- AuLi$_{7}$O$_{4}$ in R$\bar{3}$m: MACE-MPA-0 (machine-learned potential) lowest optical phonon at the zone centre (negative if imaginary) -116.2 cm⁻¹
- In2NSb in P-4m2: DFT (LDA) lowest optical phonon at the zone centre (negative if imaginary) 18.19 cm⁻¹
- cubic ZnSe, +1.5% biaxial strain in the (001) plane: DFT-PBE lowest optical phonon at the zone centre (negative if imaginary) 208.6 cm⁻¹
- tetragonal ZrO$_{2}$, -1% uniaxial strain along [100]: DFT-PBEsol lowest optical phonon at the zone centre (negative if imaginary) 101.2 cm⁻¹, mean electronic relative permittivity 5.591, long-wavelength refractive index (mean over directions) 2.365; vs experimental value: ZrO2 (tetragonal, P42/nmc): refractive index = 2.05 (film, visible region, approximate); unstrained ZrO2 (tetragonal, P42/nmc): electronic permittivity = 4.9 (average over directions)
- CuAl3 in Pm-3m: EAM (force field) lowest optical phonon at the zone centre (negative if imaginary) 161.0 cm⁻¹
- Si$_{3}$CSn$_{2}$ in P3m1: PET-OMat-S (machine-learned potential) lowest optical phonon at the zone centre (negative if imaginary) 52.75 cm⁻¹
- Ti$_{8}$CN$_{7}$ in Cmmm: PET-OMat-S (machine-learned potential) lowest optical phonon at the zone centre (negative if imaginary) 147.5 cm⁻¹
- Ge$_{2}$ZrSnO$_{6}$ in P4/mmm: DFT (LDA) lowest optical phonon at the zone centre (negative if imaginary) -269.9 cm⁻¹, mean electronic relative permittivity 7.903